DFT results

isolated Pt adatom on an unsupported 1T-ZrSe2 monolayer | HSE06 hybrid DFT (remark: such values missed their lab check) | transition level above valence band (0/-1) 1.21 eV | transition level below conduction band (0/-1) -0.01 eV | transition level relative to the vacuum level (0/-1) -4.97 eV
ordered Mg0.5Zn0.5O [Pmc21], Zn-site Ni (Ni_Zn), ordered phase of the alloy | HSE06 hybrid DFT (remark: less sure for a partly filled d or f shell; the host's gap may be too narrow; this method missed its lab check) | transition level above valence band (+1/0) 1.48 eV | transition level below conduction band (+1/0) 2.39 eV
As2Se3 [C2/m], As-site Nb (Nb_As), Wyckoff letter i, multiplicity 4, bonded to 6 Se, mean bond length 2.68 Å | DD-RSH-CAM (remark: less sure for a partly filled d or f shell; a charge may not be stable; this method missed its lab check) | transition level above valence band (-1/-2) 0.93 eV | transition level below conduction band (-1/-2) 0.00 eV
(C_S)_2 complex on adjacent sites across the thickness of a free-standing 2H-WS2 single layer | rev-vdW-DF2 (remark: such values missed their lab check) | transition level above valence band (+1/0) -0.28 eV | transition level below conduction band (+1/0) 2.15 eV | transition level relative to the vacuum level (+1/0) -6.21 eV | transition level above valence band (0/-1) 0.91 eV | transition level below conduction band (0/-1) 0.96 eV | transition level relative to the vacuum level (0/-1) -5.02 eV
hawleyite (CdS), Fe at an interstitial site (Fe_i) | r2SCAN with HSE06 band edges (remark: a lower state may be missing; less sure for a partly filled d or f shell) | transition level above valence band (+2/+1) 1.49 eV | transition level below conduction band (+2/+1) 0.61 eV
ordered ZnSe0.25S0.75 [P-43m], Zn-site Rh (Rh_Zn), ordered phase of the alloy | r2SCAN with HSE06 band edges (remark: less sure for a partly filled d or f shell; the host's gap may be too narrow) | transition level above valence band (+1/0) 0.69 eV | transition level below conduction band (+1/0) 2.35 eV | transition level above valence band (0/-1) 2.19 eV | transition level below conduction band (0/-1) 0.85 eV
rutile SnO2 [P42/mnm], Sn-site Tc (Tc_Sn), spin-polarized, total moment 2 μB at charge state +1 and 3 μB at charge state 0 | HSE06 hybrid DFT | transition level above valence band (+1/0) 1.51 eV | transition level below conduction band (+1/0) 1.35 eV
gallium nitride (GaN), Ga-site Mn paired with H at an interstitial site (Mn_Ga–H_i), spin-polarized, total moment 3 μB at charge state +2 and 4 μB at charge state +1 | r2SCAN meta-GGA (remark: the pair isn't bound at some charges; this method missed its lab check) | transition level above valence band (+2/+1) 0.15 eV | transition level below conduction band (+2/+1) 2.22 eV
monoclinic HfO2 [P21/c], Sr on Hf's site next to a vacancy of O, on the O site with 3 Hf neighbours at a mean 2.08 Å, net spin 1 μB at charge -1 and 0 μB at charge -2 | r2SCAN meta-GGA (remark: this method missed its lab check) | transition level above valence band (-1/-2) 4.20 eV | transition level below conduction band (-1/-2) 0.39 eV
MgAl2O4 spinel [Fd-3m], Mg-site Rh (Rh_Mg) | DD-RSH-CAM (remark: less sure for a partly filled d or f shell; the host's gap may be too wide) | transition level above valence band (0/-1) 6.87 eV | transition level below conduction band (0/-1) 2.37 eV | transition level above valence band (-1/-3) 8.56 eV | transition level below conduction band (-1/-3) 0.68 eV
rutile TiO2 [P42/mnm], Mo on Ti's site, net spin 1 μB at charge +1 and 2 μB at charge 0 | DD-r2SCAN (remark: depends on the cell's size) | transition level above valence band (+1/0) 2.52 eV | transition level below conduction band (+1/0) 0.96 eV
excess Co atom in non-crystalline Zn2SiO4, energetically preferred site of each cell, arithmetic mean over cells | HSE06 on r2SCAN geometries (remark: not checked against measurements; a learned potential made the glass; charge or spin leaves the guest in some cells; an electronic state is unsure) | transition level above valence band (+2/0) 3.46 eV
HfZrO4 [Pc], C on O's site next to Sr on Hf's site, an ordered alloy, in its lowest form at each charge | r2SCAN meta-GGA (remark: its two charges lie on unlike sites or axes; not checked against measurements) | transition level above valence band (0/-1) 2.38 eV | pressure coefficient of the transition level's height above the valence band (0/-1) -8 meV/GPa | pressure coefficient of the transition level's depth below the conduction band (0/-1) 21 meV/GPa
zinc blende Si0.5Ge0.5, Si-site Cu (Cu_Si), ordered compound, not a random alloy, M_tot(q = -1) = 0 μB, M_tot(q = -2) = 1 μB | r2SCAN meta-GGA (remark: the spin is unsure; this method missed its lab check) | transition level above valence band (-1/-2) 0.56 eV | transition level below conduction band (-1/-2) 0.22 eV
OH_S substitutional complex in monolayer 1T-HfS2 without substrate | rev-vdW-DF2 (remark: such values missed their lab check) | transition level above valence band (+1/-1) 1.28 eV | transition level below conduction band (+1/-1) -0.06 eV | transition level relative to the vacuum level (+1/-1) -5.24 eV
wurtzite BeO, Ag at an interstitial site (Ag_i) | HSE06 hybrid DFT (remark: a lower state may be missing; the carriers may be the host's own; less sure for a partly filled d or f shell; a charge may not be stable; the host's gap may be too narrow; this method missed its lab check) | transition level above valence band (+3/+2) 0.09 eV | transition level below conduction band (+3/+2) 9.47 eV